1. cubic perovskite strontium ferrate(IV) [Pm-3m]: hybrid DFT (HSE06) stiffness matrix element C44 116.5 GPa, largest single-site spin moment (m_max) 3.638 μB, Poisson's ratio (Voigt–Reuss–Hill average) 0.243, polycrystalline longitudinal sound velocity 7.372 km/s, speed of sound (shear waves, polycrystal) 4.293 km/s, Debye temperature derived from elastic moduli 632.2 K; vs experiment: ordered moment 2.7 μB (perovskite, for Fe, 77 K, helical spin structure)
2. CdI2-type zirconium ditelluride: DFT (r2SCAN) average DOS within approximately ±0.4 eV of the Fermi level 0.234 states/eV per atom